Simulation summary

## coincidence site lattice grain boundary in molybdenum (Σ = 17, (410) boundary plane)
LDA (Quantum ESPRESSO, on a learned potential's structure) results
boundary energy: 2.09 J/m²

## Cu Σ13(510) GB (configuration 2)
DFT-r2SCAN results
boundary energy: 1.06 J/m²
excess volume: 0.339 Å
specific resistance: 0.1449 fΩ m²

## form II of the (10-13) grain boundary in Ru
PET-MAD (a learned potential) results
boundary energy: 0.916 J/m²
excess volume: 0.0679 Å

## Σ = 3 (111) boundary in elemental cobalt
DFT-r2SCAN results
boundary energy: 0.151 J/m²
excess volume: -0.0170 Å
specific resistance: 0.2163 fΩ m²

## Ir Σ27(115) grain boundary
PET-MAD (a learned potential) results
boundary energy: 1.48 J/m²
excess volume: 0.279 Å